r²SCAN+U run on CaMn₂O₄ (Pbcm, no. 57) finished: Mn 3d orbital occupancy per atom = 4.9, occupied Mn 3d band center relative to the valence band maximum = -3.36 eV, O 2p orbital occupancy per atom = 5.2, occupied O 2p band center relative to the valence band maximum = -2.90 eV
r2SCAN meta-GGA run on K₄ReO₄ (C2/m, no. 12) finished: volume per atom = 19.5 Å³ per atom
r2SCAN meta-GGA run on Zr2BC (Cmcm) finished: unscreened plasma frequency = 3.73 eV, r.m.s. Fermi speed = 4.62 ×10⁵ m/s, resistivity–mean free path product (ρλ) = 17.0 ×10⁻¹⁶ Ω m², minimum unscreened plasma frequency = 2.91 eV, largest intraband plasma frequency = 4.62 eV, ρλ product along the best axis = 11.6 ×10⁻¹⁶ Ω m²
HSE06 hybrid DFT run on CaYbI4 (P2/m) finished: calculated minimum vertical gap between the valence and conduction bands = 3.01 eV, calculated energy gap including spin-orbit interaction = 2.40 eV, calculated E_g^dir (with SOC) = 2.40 eV